Computed values

| compound | symmetry | case | functional | result | experiment |
|---|---|---|---|---|---|
| full-Heusler LuNi$_2$Sn | - | - | DFT-PBEsol | D(E) averaged from about 0.2 eV below to about 0.2 eV above E$_F$ 0.638 states/eV per atom; Fermi-surface average of v$_F$ 3.986 10⁵ m/s; G$_{VRH}$ 47.63 GPa; modulus of elasticity (Hill average) 127.8 GPa; elastic constant C$_{11}$ 186.9 GPa; elastic constant C$_{12}$ 107.9 GPa | - |
| cubic SnAu$_5$ | F-43m | - | PBE+D3(BJ) | D(E) averaged from about 0.2 eV below to about 0.2 eV above E$_F$ 0.562 states/eV per atom | - |
| hexagonal MgCu$_2$ | P6/mmm | lattice fixed to that of LaCu$_2$ | DFT (r2SCAN) | D(E) averaged from about 0.2 eV below to about 0.2 eV above E$_F$ 0.353 states/eV per atom; Fermi-surface average of v$_F$ 9.715 10⁵ m/s; G$_{VRH}$ 6.79 GPa; modulus of elasticity (Hill average) 16.86 GPa; elastic constant C$_{11}$ 42.76 GPa; elastic constant C$_{12}$ 26.32 GPa | unstrained MgCu2 (Fd-3m): shear modulus 36 GPa (Voigt average from measured stiffnesses) |
| hcp Re | - | pressure: 2 GPa | DFT-PBE | D(E) averaged from about 0.2 eV below to about 0.2 eV above E$_F$ 0.866 states/eV per atom; Fermi-surface average of v$_F$ 5.402 10⁵ m/s | - |
| hexagonal TaMoN$_2$ | P6$_3$/mmc | - | DFT-PBE | D(E) averaged from about 0.2 eV below to about 0.2 eV above E$_F$ 0.272 states/eV per atom | - |
| hexagonal YGa$_2$ | P6/mmm | - | r²SCAN+SOC | D(E) averaged from about 0.2 eV below to about 0.2 eV above E$_F$ 0.364 states/eV per atom; Fermi-surface average of v$_F$ 6.934 10⁵ m/s; isotropically averaged Drude plasma energy 4.888 eV; Drude ħω_p (ab-plane component) 5.147 eV; Drude plasma energy ħω_p along the c axis 4.324 eV; bulk resistivity × MFP, directional mean 15.16 10⁻¹⁶ Ω m² | - |
| rhombohedral TaWMoC$_2$ | R3m | - | DFT-PBEsol | D(E) averaged from about 0.2 eV below to about 0.2 eV above E$_F$ 0.494 states/eV per atom; G$_{VRH}$ 142.9 GPa; modulus of elasticity (Hill average) 372.2 GPa; elastic constant C$_{11}$ 531.6 GPa; elastic constant C$_{12}$ 181.3 GPa; elastic constant C$_{13}$ 226.6 GPa | - |
| trigonal HfMoC | P3m1 | - | DFT (r2SCAN) | D(E) averaged from about 0.2 eV below to about 0.2 eV above E$_F$ 0.487 states/eV per atom; Fermi-surface average of v$_F$ 2.140 10⁵ m/s; isotropically averaged Drude plasma energy 1.796 eV; Drude ħω_p (ab-plane component) 1.887 eV; Drude plasma energy ħω_p along the c axis 1.598 eV; bulk resistivity × MFP, directional mean 32.66 10⁻¹⁶ Ω m² | - |
| hexagonal TiWAlC | P6$_3$mc | - | DFT-PBE | D(E) averaged from about 0.2 eV below to about 0.2 eV above E$_F$ 0.420 states/eV per atom | - |
| TiAgCuRu | P4mm | - | DFT-PBE | D(E) averaged from about 0.2 eV below to about 0.2 eV above E$_F$ 0.322 states/eV per atom; Fermi-surface average of v$_F$ 3.872 10⁵ m/s | - |
| A15 V$_3$Si | - | lattice fixed to that of V$_3$Co | DFT-PBE | D(E) averaged from about 0.2 eV below to about 0.2 eV above E$_F$ 1.439 states/eV per atom | - |
| hexagonal WGe | P-6m2 | - | DFT (r2SCAN) | D(E) averaged from about 0.2 eV below to about 0.2 eV above E$_F$ 0.279 states/eV per atom; Fermi-surface average of v$_F$ 5.118 10⁵ m/s; isotropically averaged Drude plasma energy 3.586 eV; Drude ħω_p (ab-plane component) 2.900 eV; Drude plasma energy ħω_p along the c axis 4.666 eV; bulk resistivity × MFP, directional mean 22.32 10⁻¹⁶ Ω m² | - |